DFT results

* BaMg2Sb2 in P-3m1, trigonal: r²SCAN and r²SCAN+rVV10 ωLO,max 265 cm^-1
* ZnAlF5·2H2O in Imma, orthorhombic: r²SCAN ωLO,max 3672 cm^-1
* LaO6RhSr2 in P2_1/c, monoclinic: PBEsol+U ωLO,max 614 cm^-1
* AuLi3O3 in P4_2/mnm, tetragonal: r²SCAN ωLO,max 686 cm^-1
* CaTi2O5 in Pmmn: r²SCAN ωLO,max 969 cm^-1
* Ca6HfO8 in Fm-3m: r²SCAN ωLO,max 588 cm^-1
* Ba2Fe4Nd2O11 in Cmmm, orthorhombic: r²SCAN+U and HSE06 ωLO,max 736 cm^-1
* AgMgAsO4 in I-4: r²SCAN ωLO,max 892 cm^-1